{"formula": "P63mc 4H-SiC with 2.78% Al occupancy of the Si sublattice (1.3×10²¹ cm⁻³)", "case": "periodic array of neutral dopants, site beside 4 C (hexagonal), at the undoped r2SCAN lattice, site symmetry 3m, no spin-orbit coupling", "xc": "HSE06 on r2SCAN geometries", "remark": "not checked against measurements; another form is close in energy, and other methods may prefer it", "number of delocalised holes introduced per dopant": 1}
{"formula": "InAs (F-43m) with Be on 3.12% of the In sites (5.6×10²⁰ cm⁻³)", "case": "periodic array of neutral dopants, at the undoped r2SCAN+rVV10 lattice, no spin-orbit coupling", "xc": "r²SCAN", "remark": "not checked against measurements", "number of delocalised holes introduced per dopant": 1}